1. wurtzite Ga$_{0.75}$Sc$_{0.25}$N alloyed with La at 4.17% of the cation sites, relaxed lattice parameters and positions (zero stress), one Ga$_{34}$Sc$_{12}$La$_2$N$_{48}$ SQS, no configurational averaging: r2SCAN (remark: not checked against measurements) longitudinal sound speed along c at open circuit 7.07 km/s
2. AlN(10$\bar{1}$0) fully covered with Al–NH$_2$ and N–H groups (one adsorbate per top-layer Al or N), band of the antisymmetric N-H stretch of weakly hydrogen-bonded NH2 bonded to Al (4 modes per cell) at the reacting site before the step N-H* + Hf(NMe2)4 → N-Hf(NMe2)3* + HNMe2, cell area 0.9 nm²: r2SCAN+rVV10 (remark: rough for a hydrogen-bonded group) anharmonic wavenumber (Morse estimate) 3395 cm-1
3. near-interface Si dangling bond with three O neighbours in SiO$_2$/Si(001) (model 2), 2.6 Å into the amorphous SiO2 from interface 1, total charge +1, reaction: Si-H + H on an anion → bare Si + H2: HISS + transition-state theory with a kT/h prefactor (remark: one path at one site in one model; the same calculation in HSE06 missed its lab check) log10 of the zero-point-corrected reverse rate per second (at 125 °C) 7.9, log10 of the zero-point-corrected reverse rate per second (at 400 °C) 10.2
4. bare (100) face of TiN, H2 adsorbed on a full inhibitor layer of bis(dimethylamino)dimethylsilane (bound by SiMe2(NMe2)2 → SiC4H12N* + C2H6N*; 1.1 per nm²), 1.78 nm² supercell: r2SCAN+rVV10 change in the cell's dipole moment on adsorption (positive if its positive end points outward) 0.00 e Å, change in work function on adsorption 0.00 eV, zero-point correction to the adsorption energy 0.14 eV, harmonic entropy of adsorption (250 °C, 1 bar) -117 J/(mol K)
5. the reaction CHCHO* → C2H2* + O* on Mo(111): optB88-vdW//rev-vdW-DF2 (remark: the same calculation in rev-vdW-DF2 missed its lab check) activation barrier from the adsorbed reactant 0.77 eV
6. NiSi (Pnma, orthorhombic), self-supporting film (orientation (001), thickness 0.84 nm), 12 atomic layers thick, terminated on each side by Si 0.59 Å above the next Ni plane before relaxation, ordered top-side N adsorption at 5.9×10¹⁴ atoms/cm², [010] transport at 300 K: RPBE on rescaled r2SCAN geometries (remark: not checked against measurements; for the clean film: a slightly lower magnetic state may exist) ratio to the clean film's ballistic conductance (along the same crystal direction) 0.997
7. amorphous SiO2 with 4.1 OH per nm², inhibitor layer of imidazole (bound by imidazole → imidazole*), 1.45 nm² cell: HSE06-D3(BJ)//r2SCAN+rVV10 (remark: r2SCAN+rVV10 missed its lab check on layers' densities and losses; one patch of a glass that a learned potential made; the slab has a lower form; this layer may not form) reaction energy per added molecule (from 0 to 0.7 per nm²) -1.36 eV, reaction energy per added molecule (from 0.7 to 1.4 per nm²) -0.96 eV, reaction energy per added molecule (from 1.4 to 2.1 per nm²) -0.94 eV, reaction energy per added molecule (from 2.1 to 2.8 per nm²) -1.06 eV, reaction energy per added molecule (from 2.8 to 3.4 per nm²) -0.98 eV, reaction energy per added molecule (from 3.4 to 4.1 per nm²) -0.89 eV
8. (110)-oriented silicon in which every top surface atom carries one F atom, etch step (*Si)SiF3 + HF(g) → *SiH + SiF4(g) (HF breaking the last Si-Si back bond; once the site has reacted with 2 F2), 1.25 nm² surface cell: r2SCAN+rVV10 (remark: its k-points omit Γ, so the gap may be too wide) highest occupied level of the slab (before the step, relative to vacuum) -7.05 eV, lowest unoccupied level of the slab (before the step, relative to vacuum) -5.03 eV
9. substrate-free HfO$_2$ film 8 cation layers thick, cut parallel to the (100) plane of the tetragonal P42/nmc crystal, uncapped and unpassivated, modeled in a 1×2 cell, hkl referred to a 3.6 × 3.6 × 5.2 Å unit cell: LDA on r2SCAN+rVV10 geometries (remark: not checked against measurements) energy of the crystal that it was cut from relative to the bulk monoclinic (P21/c) phase 114.6 meV per cation
10. 1,3-dimethylimidazol-2-ylidene adsorbed on bare α-MoO3(010), intact molecule, surface coverage 0.77 nm^-2: r2SCAN+rVV10 net Bader charge on the adsorbate 1.47 e, vacuum level shift on adsorption -1.92 eV, magnitude of the adsorbate's Hirshfeld spin moment 0.01 μB
11. a vacancy of Se in free-standing monolayer MoSSe (Janus 2H): rev-vdW-DF2 (remark: such values missed their lab check) transition level above valence band (0/-1) 1.45 eV, transition level below conduction band (0/-1) 0.17 eV, transition level relative to the vacuum level (0/-1) -4.42 eV
12. Sn-substituted rutile TiO$_2$ (1 Sn_Ti per 8-f.u. cell), epitaxial (001) film, 0% misfit strain, C2/m phase, ideal rutile frame with a ≤ b: r2SCAN+rVV10 (remark: not checked against measurements) lattice constant a 4.610 Å, lattice constant b 4.610 Å, lattice constant c 2.983 Å, volume per formula unit 31.69 Å³, largest deviation of a cell angle from 90° 0.1 degrees
13. FeB-type HfSi, J ⟂ [010] within the (100) surface plane, single crystal, Fuchs-Sondheimer-type diffuse surfaces with p = 0: r2SCAN + a Boltzmann size-effect model (remark: not checked against measurements; its bulk resistivity comes from a calculation that missed its lab check) square-wire resistivity at 295 K (5 nm wide) 79.0 μΩ cm, square-wire resistivity at 295 K (10 nm wide) 48.8 μΩ cm, square-wire resistivity at 295 K (20 nm wide) 33.2 μΩ cm
14. decomposition of adsorbed CCCC to adsorbed CCC and adsorbed atomic carbon on Al/Sc-terminated Al$_3$Sc(111): optB88-vdW//rev-vdW-DF2 (remark: not checked against measurements; an adsorbed atom has sunk below the surface) reaction energy (each species adsorbed separately) -0.70 eV
15. clean (110) surface of tungsten, reaction [CH3O3S]* + HfCl4 → Cl* + [CH3O3S]HfCl3* at a full inhibitor layer of methanesulfonic acid (bound by MeSO3H → CH3SO3* + ½ H2; 6.1 per nm²), less one molecule per cell,, 1.48 nm² supercell: r2SCAN+rVV10 (remark: not checked against measurements; an unconfirmed saddle) transition-state energy (relative to the separated reactants) -0.63 eV, activation barrier (from the adsorbed state) 0.65 eV
16. InGaZnO$_4$ (amorphous), O atom (neighbours Ga at 1.80 Å (which has 4 O), Ga at 1.88 Å (5 O), Zn at 1.92 Å (5 O)), quenched structure 1, no defects, broadening of 1 eV, energy axis shifted so the ZnO peak matches experiment: r2SCAN with half a core hole (remark: not checked against measurements; a learned potential made the glass) peak cross-section of the O K-edge absorption (1st of 3 peaks) 0.79 Mb, peak cross-section of the O K-edge absorption (2nd of 3 peaks) 1.10 Mb, peak cross-section of the O K-edge absorption (3rd of 3 peaks) 1.03 Mb
17. corundum-type Ga$_2$O$_3$, interstitial H, +1 charge state, 1 × 10²⁰ defects per cm³, excluding scattering by free carriers, isotropic average: PBEsol (partly with r2SCAN force constants) + T-matrix and Boltzmann transport (remark: the same calculation in r2SCAN missed its lab check on dopants that give free carriers; the defect's scattering is probably a little low) reduction of the lattice thermal conductivity at 300 K 5.8 %, added thermal resistivity at 300 K 4.0 m K/kW
18. diffusion of the Si self-interstitial along the (011) twin boundary in C54 TiSi2, a < b < c: PBEsol (remark: not checked against measurements) segregation energy from the same defect in bulk TiSi2 (negative if bound) -1.41 eV
19. CH$_2$FCHF + H⁺ + 2e⁻ channel in the electron ionization of gas-phase CH$_2$FCH$_2$F, parent molecule: 1,2-difluoroethane: r2SCAN-D4//ωB97X-D3(BJ) thermochemical threshold energy at 0 K 17.56 eV
20. surface site with coordination number 5 on α-AlF$_3$(01$\bar{1}$2), ligand transfer F* + SiHCl(CH3)2 → Cl* + SiHF(CH3)2, which hands Cl to a top Al atom (originally bonded to 5 F), 1.92 nm² surface cell: HSE06-D3(BJ)//r2SCAN+rVV10 (remark: not checked against measurements; the ligand ends on another atom) reaction energy (from the separated reactants to the separated products) -0.05 eV, desorption energy of the gaseous product 0.80 eV
21. the gas-phase dissociation CBrI3⁻ → CI3 + Br⁻: ωB97M-V//ωB97X-D3(BJ) (remark: not checked against measurements) dissociation energy at 0 K 0.84 eV
22. HF pathway for Si–O cleavage of the SiO_xN_y model cluster Si(OSiH$_3$)$_2$(NH$_2$)-OSiH$_3$ in water, 3 added explicit waters, c(etchant) = 1 mol/L, along the associative path: r2SCAN-D4/SMD//B3LYP-D4 (remark: this method missed its lab check; probably overstates the barrier, as another protonated group would leave first) Gibbs energy barrier at 25 °C (largest rise from the reactants or any minimum reached first) 33.2 kJ/mol, log10 of the Eyring rate per bond in s⁻¹ (25 °C, 1 mol/L of etchant) 7.0
23. defect complex of an oxygen vacancy and an added chlorine atom near the a-HfO$_2$/a-In$_2$O$_3$ heterointerface, 0.6 Å from interface 1 on the amorphous In$_2$O$_3$ side: HSE06 (remark: one site in one model) net spin moment (charge state +1) 0.00 μB, length of the Cl atom's shortest bond, to In (charge state +1) 2.495 Å, intrinsic atomic orbital (IAO) charge of the Cl atom (charge state +1) -0.22 e
24. one Ag atom on free-standing graphene with a single C vacancy whose 3 rim atoms are replaced by N: RPBE on r2SCAN+rVV10 geometries (remark: not checked against measurements) barrier to pass through the sheet from where it lands 4.55 eV
25. amorphous TiO$_2$ surface bearing 4.1 OH groups per nm², tetrakis(dimethylamido)hafnium adsorbed on a full inhibitor layer of trimethoxy(propyl)silane (bound by Si(nPr)(OMe)3 + H* → SiC5H13O2* + CH4O; 2.0 per nm²), less one molecule per cell,, in-plane cell area 1.46 nm², pressure of the gas 10 Pa: transition-state theory on HSE06-D3(BJ)//r2SCAN+rVV10 (remark: not checked against measurements; one patch of a glass that a learned potential made; with estimated vibrations) log10 of the equilibrium fractional coverage by the intact molecule, ignoring reactions (250 °C) -5.6
26. gas-phase reaction TaCl4(NEt2) → TaCl3(NEt2) + Cl: a collision-limit estimate on ωB97M-V//PBE0-D3(BJ) (remark: not checked against measurements) log10 of an upper bound on the high-pressure rate constant in s⁻¹ (200 °C) -22.1, log10 of an upper bound on the high-pressure rate constant in s⁻¹ (300 °C) -15.2, log10 of an upper bound on the high-pressure rate constant in s⁻¹ (400 °C) -10.4
27. F + Cr system (two neutral atoms in free space), lowest electronic state found, relative to the separated-atom limit: scalar-relativistic ωB97M-V (remark: not checked against measurements) interaction energy (0.125 Å apart) 10608.9 eV, interaction energy (0.15 Å apart) 7711.4 eV, interaction energy (0.2 Å apart) 4408.0 eV, interaction energy (0.25 Å apart) 2733.0 eV, interaction energy (0.3 Å apart) 1817.4 eV, interaction energy (0.35 Å apart) 1275.7 eV
28. a regular Hf-O bond near the interface of orthorhombic Hf0.5Zr0.5O2(100) on amorphous SiO2, 0.2 Å into the orthorhombic Hf0.5Zr0.5O2 from interface 1, total charge 0, reaction: among the atoms of Hf-O + H2O, a step that breaks Hf-O, O-Si and O-H and forms O-H: HSE06 (remark: one path at one site in one model; a more direct path may be much lower; not checked against measurements) forward barrier 0.98 eV, reverse barrier 0.72 eV
29. M-phase (P21/c) ZrO$_2$ (010) film with 6 layers of metal ions and vacuum on both sides, clean surface, 2×1 supercell: r2SCAN+rVV10 (remark: this method missed its lab check) change from the bulk in the spacing between cation layers 1 and 2 (counted from the surface, mean of both faces) -7.9 %, change from the bulk in the spacing between cation layers 2 and 3 (counted from the surface, mean of both faces) 2.0 %, change from the bulk in the spacing between cation layers 3 and 4 (counted from the surface, mean of both faces) -0.7 %
30. amorphous Al$_2$O$_3$ bearing 7.2 OH groups per square nanometer, surface Al atom (bonded to 5 O, and to P of the adsorbate; 2.0 Å below the adsorbate-free surface's top heavy atom) beside intact adsorbed PH3, surface concentration Γ = 0.90 nm⁻²: HSE06 ΔSCF on r2SCAN+rVV10 geometries (remark: its lab check passed, but had no case like this; one small patch, and a learned potential made the glass; the surface is metastable, as it has a lower form) core-level Al 2p3/2 binding-energy shift (relative to the substrate's own line) 0.66 eV
31. germanium (100)-(2×1) with a single chlorine on each dimer atom, etch step (*Ge)GeCl3 → *GeCl + GeCl2(g) (GeCl2 leaving; once the site has reacted with 2 Cl2), 1.28 nm² surface cell: RPBE//r2SCAN+rVV10 (remark: not checked against measurements; includes the strain of a crowded layer) reaction energy (to the adsorbed products, before desorption) -0.71 eV
32. an O vacancy with added F near the interface of amorphous SiO2 on amorphous InGaZnO4 (model 2), 6.6 Å into the amorphous InGaZnO4 from interface 1: HSE06 (remark: one site in one model; shallow levels aren't counted) stable charge across the gap of amorphous InGaZnO4 1 e